First-principles data

amorphous-phase Ta<sub>2</sub>O<sub>5</sub>, one Kr atom, most favorable site in one cell, center to nearest glass atom 2.49 Å before insertion, shortest contact after insertion 2.79 Å for Kr–O, no thermal motion
functional: r2SCAN+rVV10
remark: a learned potential made the glass
QTAIM charge of Kr: 0.01 e
maximum atomic displacement of the glass: 0.32 Å
deformation energy of the glass: 0.26 eV